We ran r2SCAN on AsBiCa2O6 [Cmc2_1] and found that its formation energy from the elements is -2.30 eV atom⁻¹.
When Au2Hf [I4/mmm] is calculated with OFR2, the formation energy from the elements is -0.59 eV atom⁻¹.
We ran r2SCAN on MgAl10O16 [Cm] and found that its formation energy from the elements is -3.22 eV atom⁻¹.
When Al2MoO6 [P4_2/mnm] is calculated with r2SCAN, the formation energy from the elements is -2.71 eV atom⁻¹.
When CaCsInO3 [Cmcm] is calculated with r2SCAN, the formation energy from the elements is -2.05 eV atom⁻¹.
When Ca16N7O41Ta7Zr9 [P1] is calculated with r2SCAN, the formation energy from the elements is -3.14 eV atom⁻¹.
We ran HSE06 on In5Sb3SnTe [P1] and found that its formation energy from the elements is -0.22 eV atom⁻¹.
Experimentally, Sn (I4/mmm) has a formation enthalpy of -0.5 kcal/mol, or -0.0217 eV/atom (II). When bct elemental tin [I4/mmm] is calculated with r2SCAN, the formation energy from the elements is 0.24 eV atom⁻¹.
When B8Ta3Ti [P6/mmm] is calculated with r2SCAN, the formation energy from the elements is -0.80 eV atom⁻¹.
We ran r2SCAN on Cu13Ni3 [Amm2] and found that its formation energy from the elements is 0.03 eV atom⁻¹.
When Cs2Li2O4Si [P-1] is calculated with r2SCAN, the formation energy from the elements is -2.37 eV atom⁻¹.
When Al5Ru6Ta [Cmmm] is calculated with r2SCAN, the formation energy from the elements is -0.76 eV atom⁻¹.